Simulation summary

* Ti(0001) (clean surface), ordered monolayer of the thiol C18H38S (R-SH → RS* + ½ H2, R = octadecyl), 5.39 molecules/nm², 2 per cell: r2SCAN+rVV10 on rev-vdW-DF2 geometries (remark: not checked against measurements; r2SCAN+rVV10's magnetism here may be an artefact; without spin, though the layer may be magnetic) reaction energy per molecule relative to the uncoated surface and gas-phase molecules (negative = favorable) -4.53 eV
* bare Au(111), ordered monolayer of the phosphonic acid C11H25O4P (R-PO(OH)2 → RPO3H* + ½ H2, R = 11-hydroxyundecyl), 4.58 molecules per nm², 1 per cell: r2SCAN+rVV10 on rev-vdW-DF2 geometries (remark: this kind of calculation missed its lab check; such changes were mostly too negative; without the herringbone reconstruction) ΔΦ -0.77 eV
* a single Ge adatom on Cu(110): PBEsol (remark: not checked against measurements) adatom binding energy relative to the free atom (negative = bound) -4.925 eV
* Mo(CO)6 adsorbed on 4H-SiC(0001), with one H on each top Si atom, coverage 1.02 per nm², intact: rev-vdW-DF2//r2SCAN+rVV10 (remark: not checked against measurements) Ead (negative values indicate attraction to the surface) -0.27 eV